First-principles data

LiCa2AlSe4 (lithium calcium aluminum selenide) [No. 82] by DFT-r2SCAN -> hole effective mass (harmonic mean over directions) 2.015 m₀, Hill-averaged shear modulus GH 8.29 GPa, isotropic Young's modulus in the Voigt–Reuss–Hill (VRH) scheme 22.97 GPa, stiffness matrix element C11 51.64 GPa, stiffness matrix element C12 32.93 GPa
LuSe5 (lutetium selenide) [No. 63], -3% (010) biaxial strain by TM -> density of electronic states g(E) within roughly 0.4 eV on either side of the Fermi level 0.379 states/eV per atom
C6H4N2O4 [No. 14] by r2SCAN+D4 -> electron band mass 2.85 m₀
CoIr3Ge2 (cobalt iridium germanide) [No. 187], at a pressure of 8 GPa by DFT-PBEsol -> mean atomic volume 13.2 Å^3/atom
TiAlMo5 intermetallic [No. 42] by EAM (force field) -> mean atomic volume 16.2 Å^3/atom
beta-cristobalite SiO2 [No. 122] by DFT-PBEsol -> hole effective mass (harmonic mean over directions) 3.365 m₀
Y3PbC (yttrium lead carbide) [No. 221], -0.8% (110) biaxial strain by TM -> density of electronic states g(E) within roughly 0.2 eV on either side of the Fermi level 0.459 states/eV per atom, total energy per atom referenced to zero strain 1.872 meV per atom, avg. in-plane stress (+ = tension) -1.565 GPa
TaPtS2Se2 [No. 10], at a pressure of 4 GPa by r2SCAN+rVV10 -> density of electronic states g(E) within roughly 0.2 eV on either side of the Fermi level 0.533 states/eV per atom